{"compound": "Mn3SrRb4F12", "space_group": "Im-3m", "method": "r²SCAN+U", "Rb 4p PDOS per atom integrated over occupied states": 6.0, "occupied Rb 4p band center relative to the valence band maximum [eV]": -10.05, "Mn 3d PDOS per atom integrated over occupied states": 5.1, "occupied Mn 3d band center relative to the valence band maximum [eV]": -1.84, "F 2p PDOS per atom integrated over occupied states": 5.8, "occupied F 2p band center relative to the valence band maximum [eV]": -4.11}
{"compound": "MgZn4Se8O20", "space_group": "P1", "method": "r²SCAN", "Zn 3d PDOS per atom integrated over occupied states": 9.9, "occupied Zn 3d band center relative to the valence band maximum [eV]": -5.78, "Se 4p PDOS per atom integrated over occupied states": 2.2, "occupied Se 4p band center relative to the valence band maximum [eV]": -5.73, "O 2p PDOS per atom integrated over occupied states": 4.8, "occupied O 2p band center relative to the valence band maximum [eV]": -4.11}
{"compound": "ZnAl", "space_group": "P4/nmm", "method": "r²SCAN", "Zn 3d PDOS per atom integrated over occupied states": 10, "Zn 3d-band center vs. EF (occupied states) [eV]": -7.92, "Al 3p PDOS per atom integrated over occupied states": 2.5, "Al 3p-band center vs. EF (occupied states) [eV]": -4.54}
{"compound": "RuCeSi2", "space_group": "P21/m", "method": "r²SCAN", "Si 3p PDOS per atom integrated over occupied states": 2.6, "Si 3p-band center vs. EF (occupied states) [eV]": -3.43}
{"compound": "Ni(IO3)2·4H2O", "space_group": "P21/c", "method": "r²SCAN+rVV10", "Ni 3d PDOS per atom integrated over occupied states": 8.2, "occupied Ni 3d band center relative to the valence band maximum [eV]": -1.15, "H 1s PDOS per atom integrated over occupied states": 0.4, "occupied H 1s band center relative to the valence band maximum [eV]": -7.85, "I 5p PDOS per atom integrated over occupied states": 2.2, "occupied I 5p band center relative to the valence band maximum [eV]": -5.85}
{"compound": "Sc2SiSe", "space_group": "P4/mmm", "method": "r²SCAN", "Sc 3d PDOS per atom integrated over occupied states": 1.9, "Sc 3d-band center vs. EF (occupied states) [eV]": -2.49, "Si 3p PDOS per atom integrated over occupied states": 3.3, "Si 3p-band center vs. EF (occupied states) [eV]": -1.66, "Se 4p PDOS per atom integrated over occupied states": 4.7, "Se 4p-band center vs. EF (occupied states) [eV]": -4.57}
{"compound": "PtTiHf2N", "space_group": "P4/mmm", "method": "r²SCAN", "N 2p PDOS per atom integrated over occupied states": 4.1, "N 2p-band center vs. EF (occupied states) [eV]": -5.70}
{"compound": "MoRb2Cl2F4", "space_group": "C2/m", "method": "r²SCAN+U", "Rb 4p PDOS per atom integrated over occupied states": 6.0, "occupied Rb 4p band center relative to the valence band maximum [eV]": -9.10, "Mo 4d PDOS per atom integrated over occupied states": 3.6, "occupied Mo 4d band center relative to the valence band maximum [eV]": -3.54, "Cl 3p PDOS per atom integrated over occupied states": 5.6, "occupied Cl 3p band center relative to the valence band maximum [eV]": -1.92}
{"compound": "InSbO3", "space_group": "R-3", "method": "r²SCAN+rVV10", "In 5s PDOS per atom integrated over occupied states": 0.5, "occupied In 5s band center relative to the valence band maximum [eV]": -5.22, "In 5p PDOS per atom integrated over occupied states": 0.7, "occupied In 5p band center relative to the valence band maximum [eV]": -3.59, "Sb 5s PDOS per atom integrated over occupied states": 1.5, "occupied Sb 5s band center relative to the valence band maximum [eV]": -5.98}
{"compound": "MoEuSr2O6", "space_group": "P21/c", "method": "r²SCAN", "O 2p PDOS per atom integrated over occupied states": 5.0, "O 2p-band center vs. EF (occupied states) [eV]": -4.38}
{"compound": "Sn2Ag4Ba3", "space_group": "C2/m", "method": "r²SCAN", "Sn 5p PDOS per atom integrated over occupied states": 3.8, "Sn 5p-band center vs. EF (occupied states) [eV]": -1.35}
{"compound": "Rh3MgLi4O8", "space_group": "R-3m", "method": "r²SCAN", "Rh 4d PDOS per atom integrated over occupied states": 7.2, "Rh 4d-band center vs. EF (occupied states) [eV]": -2.85, "O 2p PDOS per atom integrated over occupied states": 5.1, "O 2p-band center vs. EF (occupied states) [eV]": -4.21}
{"compound": "Ir3LaBa4O12", "space_group": "C2/m", "method": "r²SCAN", "Ba 5p PDOS per atom integrated over occupied states": 5.9, "occupied Ba 5p band center relative to the valence band maximum [eV]": -12.36, "La 5d PDOS per atom integrated over occupied states": 1.3, "occupied La 5d band center relative to the valence band maximum [eV]": -3.66, "La 4f PDOS per atom integrated over occupied states": 0.3, "occupied La 4f band center relative to the valence band maximum [eV]": -2.72}
{"compound": "UIn2TlI6", "space_group": "R3", "method": "r²SCAN+U", "U 6d PDOS per atom integrated over occupied states": 1.8, "U 5f PDOS per atom integrated over occupied states": 3.2, "occupied U 5f band center relative to the valence band maximum [eV]": -0.18, "I 5p PDOS per atom integrated over occupied states": 5.3, "occupied I 5p band center relative to the valence band maximum [eV]": -2.49}
{"compound": "KHg2Br4", "space_group": "P1", "method": "r²SCAN+rVV10", "K 3p PDOS per atom integrated over occupied states": 6.0, "occupied K 3p band center relative to the valence band maximum [eV]": -12.34, "Hg 5d PDOS per atom integrated over occupied states": 9.9, "occupied Hg 5d band center relative to the valence band maximum [eV]": -5.71, "Br 4p PDOS per atom integrated over occupied states": 5.6, "occupied Br 4p band center relative to the valence band maximum [eV]": -1.57}
{"compound": "In3IBr2", "space_group": "I4/mmm", "method": "r²SCAN+rVV10", "In 5s PDOS per atom integrated over occupied states": 1.9, "occupied In 5s band center relative to the valence band maximum [eV]": -3.62, "In 5p PDOS per atom integrated over occupied states": 0.9, "I 5p PDOS per atom integrated over occupied states": 5.1, "occupied I 5p band center relative to the valence band maximum [eV]": -3.29, "Br 4p PDOS per atom integrated over occupied states": 5.3}